Computed values

- ferroelectric orthorhombic HfO2, complex of Hf-site Y and O-site C (Y_Hf–C_O), in its lowest form at each charge: HSE06 (remark: the supercell may bias an open shell's anisotropy; its two charges lie on unlike sites or axes; not checked against measurements) Fermi level above E_V at which the stable charge state changes between +1 and 0, for a hydrostatic volume change of -1.5% 3.257 eV, Fermi level above E_V at which the stable charge state changes between +1 and 0, for a hydrostatic volume change of +1.5% 3.296 eV, (+1/0) charge transition level above the VBM at +2% biaxial strain in the (001) plane 3.057 eV, defect level E(+1/0) − E_v, uniaxially stressed along [100] to +1% strain 3.162 eV
- ordered Hf0.5Zr0.5O2 in Pc, complex of Hf-site Ti and Hf-site La (Ti_Hf–La_Hf), an ordered alloy, in its lowest form at each charge: HSE06 (remark: the pair may not be bound; the supercell may bias an open shell's anisotropy; not checked against measurements) Fermi level above E_V at which the stable charge state changes between -1 and -2, for a hydrostatic volume change of -1.5% 4.092 eV, Fermi level above E_V at which the stable charge state changes between -1 and -2, for a hydrostatic volume change of +1.5% 3.976 eV, (-1/-2) charge transition level above the VBM at -2% biaxial strain in the (001) plane 4.095 eV, (-1/-2) charge transition level above the VBM at +2% biaxial strain in the (001) plane 4.016 eV, defect level E(-1/-2) − E_v, uniaxially stressed along [100] to -1% strain 3.997 eV, defect level E(-1/-2) − E_v, uniaxially stressed along [100] to +1% strain 4.051 eV
- wurtzite AlN, complex of Al-site Hf and Al-site B (Hf_Al–B_Al), in its lowest form at each charge: HSE06 (remark: not checked against measurements) Fermi level above E_V at which the stable charge state changes between +1 and 0, for a hydrostatic volume change of -1.5% 4.656 eV, Fermi level above E_V at which the stable charge state changes between +1 and 0, for a hydrostatic volume change of +1.5% 4.618 eV, (+1/0) charge transition level above the VBM at -2% biaxial strain in the (001) plane 4.920 eV, (+1/0) charge transition level above the VBM at +2% biaxial strain in the (001) plane 4.362 eV, (+1/0) charge transition level above the VBM at -1% strain under uniaxial stress along [100], most favorable defect orientation 4.676 eV, (+1/0) charge transition level above the VBM at +1% strain under uniaxial stress along [100], most favorable defect orientation 4.572 eV
- zinc-blende AlAs, Al-site Cr (Cr_Al), in its lowest form at each charge: HSE06 (remark: not checked against measurements) Fermi level above E_V at which the stable charge state changes between +1 and 0, for a hydrostatic volume change of -1.5% 0.351 eV, Fermi level above E_V at which the stable charge state changes between +1 and 0, for a hydrostatic volume change of +1.5% 0.339 eV, charge transition level ε(+1/0) relative to the VBM at -2% biaxial strain in the (001) plane, most favorable defect orientation 0.179 eV, charge transition level ε(+1/0) relative to the VBM at +2% biaxial strain in the (001) plane, most favorable defect orientation 0.146 eV, (+1/0) charge transition level above the VBM at -1% strain under uniaxial stress along [110], most favorable defect orientation 0.271 eV, (+1/0) charge transition level above the VBM at +1% strain under uniaxial stress along [110], most favorable defect orientation 0.264 eV
- sinoite (Si2N2O), complex of N on the O site and Si-site B (N_O–B_Si), in its lowest form at each charge: HSE06 (remark: the supercell may bias an open shell's anisotropy; not checked against measurements) Fermi level above E_V at which the stable charge state changes between 0 and -1, for a hydrostatic volume change of -1.5% 1.867 eV, Fermi level above E_V at which the stable charge state changes between 0 and -1, for a hydrostatic volume change of +1.5% 1.816 eV, (0/-1) charge transition level above the VBM at -2% biaxial strain in the (001) plane 1.967 eV, (0/-1) charge transition level above the VBM at +2% biaxial strain in the (001) plane 1.805 eV, defect level E(0/-1) − E_v, uniaxially stressed along [100] to -1% strain 1.873 eV, defect level E(0/-1) − E_v, uniaxially stressed along [100] to +1% strain 1.803 eV
- β-SiC, complex of C-site B and Si-site Al (B_C–Al_Si), in its lowest form at each charge: HSE06 (remark: not checked against measurements) Fermi level above E_V at which the stable charge state changes between 0 and -1, for a hydrostatic volume change of -1.5% 1.039 eV, Fermi level above E_V at which the stable charge state changes between 0 and -1, for a hydrostatic volume change of +1.5% 1.033 eV, charge transition level ε(0/-1) relative to the VBM at -2% biaxial strain in the (001) plane, most favorable defect orientation 1.004 eV, charge transition level ε(0/-1) relative to the VBM at +2% biaxial strain in the (001) plane, most favorable defect orientation 0.905 eV, (0/-1) charge transition level above the VBM at -1% strain under uniaxial stress along [110], most favorable defect orientation 0.997 eV, (0/-1) charge transition level above the VBM at +1% strain under uniaxial stress along [110], most favorable defect orientation 1.011 eV
- α-Al2O3, complex of Al-site Zr and O-site Cl (Zr_Al–Cl_O), in its lowest form at each charge: HSE06 (remark: the spin is unsure; the supercell may bias an open shell's anisotropy; not checked against measurements) Fermi level above E_V at which the stable charge state changes between +1 and 0, for a hydrostatic volume change of -1.5% 6.692 eV, Fermi level above E_V at which the stable charge state changes between +1 and 0, for a hydrostatic volume change of +1.5% 6.592 eV, (+1/0) charge transition level above the VBM at -2% biaxial strain in the (001) plane 6.639 eV, (+1/0) charge transition level above the VBM at +2% biaxial strain in the (001) plane 6.402 eV, (+1/0) charge transition level above the VBM at -1% strain under uniaxial stress along [100], most favorable defect orientation 6.638 eV, (+1/0) charge transition level above the VBM at +1% strain under uniaxial stress along [100], most favorable defect orientation 6.607 eV
- monoclinic ZrO2 in P21/c, complex of Zr-site Nb and Zr-site Ca (Nb_Zr–Ca_Zr), in its lowest form at each charge: HSE06 (remark: the supercell may bias an open shell's anisotropy; its two charges lie on unlike sites or axes; not checked against measurements) Fermi level above E_V at which the stable charge state changes between -1 and -2, for a hydrostatic volume change of -1.5% 4.308 eV, Fermi level above E_V at which the stable charge state changes between -1 and -2, for a hydrostatic volume change of +1.5% 4.240 eV, (-1/-2) charge transition level above the VBM at -2% biaxial strain in the (001) plane 4.482 eV, (-1/-2) charge transition level above the VBM at +2% biaxial strain in the (001) plane 4.102 eV, defect level E(-1/-2) − E_v, uniaxially stressed along [100] to -1% strain 4.317 eV, defect level E(-1/-2) − E_v, uniaxially stressed along [100] to +1% strain 4.212 eV
- cubic diamond (C), complex of the vacancy and a Be substitutional (V_C–Be_C), in its lowest form at each charge: HSE06 Fermi level above E_V at which the stable charge state changes between -1 and -2, for a hydrostatic volume change of -1.5% 2.769 eV, Fermi level above E_V at which the stable charge state changes between -1 and -2, for a hydrostatic volume change of +1.5% 2.681 eV, charge transition level ε(-1/-2) relative to the VBM at -2% biaxial strain in the (001) plane, most favorable defect orientation 2.757 eV, charge transition level ε(-1/-2) relative to the VBM at +2% biaxial strain in the (001) plane, most favorable defect orientation 2.433 eV, (-1/-2) charge transition level above the VBM at -1% strain under uniaxial stress along [110], most favorable defect orientation 2.714 eV, (-1/-2) charge transition level above the VBM at +1% strain under uniaxial stress along [110], most favorable defect orientation 2.679 eV
- zinc-blende BN, complex of N-site S and N-site S (S_N–S_N), in its lowest form at each charge: HSE06 (remark: the pair may not be bound; not checked against measurements) Fermi level above E_V at which the stable charge state changes between +2 and 0, for a hydrostatic volume change of -1.5% 5.261 eV, Fermi level above E_V at which the stable charge state changes between +2 and 0, for a hydrostatic volume change of +1.5% 5.161 eV, charge transition level ε(+2/0) relative to the VBM at -2% biaxial strain in the (001) plane, most favorable defect orientation 5.172 eV, charge transition level ε(+2/0) relative to the VBM at +2% biaxial strain in the (001) plane, most favorable defect orientation 4.878 eV, (+2/0) charge transition level above the VBM at -1% strain under uniaxial stress along [110], most favorable defect orientation 5.162 eV, (+2/0) charge transition level above the VBM at +1% strain under uniaxial stress along [110], most favorable defect orientation 5.122 eV
- c-Si, complex of the Li interstitial and a Pt substitutional (Li_i–Pt_Si), in its lowest form at each charge: HSE06 (remark: the spin is unsure) Fermi level above E_V at which the stable charge state changes between +1 and 0, for a hydrostatic volume change of -1.5% 0.519 eV, Fermi level above E_V at which the stable charge state changes between +1 and 0, for a hydrostatic volume change of +1.5% 0.510 eV, charge transition level ε(+1/0) relative to the VBM at -2% biaxial strain in the (001) plane, most favorable defect orientation 0.515 eV, charge transition level ε(+1/0) relative to the VBM at +2% biaxial strain in the (001) plane, most favorable defect orientation 0.281 eV, (+1/0) charge transition level above the VBM at -1% strain under uniaxial stress along [110], most favorable defect orientation 0.430 eV, (+1/0) charge transition level above the VBM at +1% strain under uniaxial stress along [110], most favorable defect orientation 0.499 eV
- α-quartz GeO2 in P3121, Al on Ge's site next to Al on Ge's site, in its lowest form at each charge: HSE06 (remark: the pair may not be bound; the supercell may bias an open shell's anisotropy; not checked against measurements) Fermi level above E_V at which the stable charge state changes between -1 and -2, for a hydrostatic volume change of -1.5% 3.116 eV, Fermi level above E_V at which the stable charge state changes between -1 and -2, for a hydrostatic volume change of +1.5% 3.145 eV, (-1/-2) charge transition level above the VBM at -2% biaxial strain in the (001) plane 3.086 eV, (-1/-2) charge transition level above the VBM at +2% biaxial strain in the (001) plane 3.149 eV, (-1/-2) charge transition level above the VBM at -1% strain under uniaxial stress along [100], most favorable defect orientation 3.130 eV, (-1/-2) charge transition level above the VBM at +1% strain under uniaxial stress along [100], most favorable defect orientation 3.138 eV
- cubic Y2O3, complex of Y-site Al and Y-site Al (Al_Y–Al_Y), in its lowest form at each charge: HSE06 (remark: the supercell may bias an open shell's anisotropy; unreliable, as a carrier is only weakly bound; it may have changed its form; not checked against measurements) Fermi level above E_V at which the stable charge state changes between 0 and -1, for a hydrostatic volume change of -1.5% 5.266 eV, charge transition level ε(0/-1) relative to the VBM at -2% biaxial strain in the (001) plane, most favorable defect orientation 5.264 eV, (0/-1) charge transition level above the VBM at -1% strain under uniaxial stress along [110], most favorable defect orientation 5.238 eV
- zircon-type ZrSiO4, complex of an O-site vacancy and O-site N (V_O–N_O), in its lowest form at each charge: HSE06 (remark: the spin is unsure; the pair may not be bound; its two charges lie on unlike sites or axes; not checked against measurements) Fermi level above E_V at which the stable charge state changes between -1 and -3, for a hydrostatic volume change of -1.5% 6.399 eV, Fermi level above E_V at which the stable charge state changes between -1 and -3, for a hydrostatic volume change of +1.5% 6.252 eV, (-1/-3) charge transition level above the VBM at -2% biaxial strain in the (001) plane 6.338 eV, (-1/-3) charge transition level above the VBM at +2% biaxial strain in the (001) plane 6.293 eV, (-1/-3) charge transition level above the VBM at -1% strain under uniaxial stress along [100], most favorable defect orientation 6.332 eV, (-1/-3) charge transition level above the VBM at +1% strain under uniaxial stress along [100], most favorable defect orientation 6.324 eV
- wurtzite GaN in P63mc, Cd on Ga's site next to Si on Ga's site, in its lowest form at each charge: HSE06 (remark: not checked against measurements) Fermi level above E_V at which the stable charge state changes between +1 and 0, for a hydrostatic volume change of -1.5% 0.148 eV, Fermi level above E_V at which the stable charge state changes between +1 and 0, for a hydrostatic volume change of +1.5% 0.165 eV, (+1/0) charge transition level above the VBM at -2% biaxial strain in the (001) plane 0.137 eV, (+1/0) charge transition level above the VBM at +2% biaxial strain in the (001) plane 0.067 eV, (+1/0) charge transition level above the VBM at -1% strain under uniaxial stress along [100], most favorable defect orientation 0.139 eV, (+1/0) charge transition level above the VBM at +1% strain under uniaxial stress along [100], most favorable defect orientation 0.150 eV
- hexagonal La2O3 in P-3m1, Zr on La's site next to a vacancy of O, in its lowest form at each charge: HSE06 (remark: the supercell may bias an open shell's anisotropy; its two charges lie on unlike sites or axes; not checked against measurements) Fermi level above E_V at which the stable charge state changes between +2 and +1, for a hydrostatic volume change of -1.5% 4.194 eV, Fermi level above E_V at which the stable charge state changes between +2 and +1, for a hydrostatic volume change of +1.5% 4.099 eV, (+2/+1) charge transition level above the VBM at -2% biaxial strain in the (001) plane 4.381 eV, (+2/+1) charge transition level above the VBM at -1% strain under uniaxial stress along [100], most favorable defect orientation 4.102 eV, (+2/+1) charge transition level above the VBM at +1% strain under uniaxial stress along [100], most favorable defect orientation 4.095 eV